First-principles data

compound	symmetry	system	method	result
LuRu	#221	(211) surface	r2SCAN	surface energy 2.03 J/m2
Ag4WTe4	P-1	-	r2SCAN+rVV10	density 8.40 g/cm³; energy above competing phases 44 meV/atom; cohesive energy 3.50 eV/atom; states at Fermi level 0.09 per eV per atom